SrH2S2 in P-3m1, trigonal, two-dimensional (2D) nanosheet, 1 monolayer
functional: r²SCAN+D3(BJ)
ionization potential: 5.52 eV

SrCa2N2 in P-3m1, trigonal, (11-20) surface, 11.8 Å slab
functional: LDA
ionization potential: 3.09 eV

La2GeI2 in P-3m1, trigonal, two-dimensional (2D) nanosheet, 1 monolayer
functional: r²SCAN+rVV10
ionization potential: 5.07 eV

Cs2Cd2SPo2 in C2/m, monoclinic, (010) surface, 4.7 Å slab
functional: HSE06
ionization potential: 4.99 eV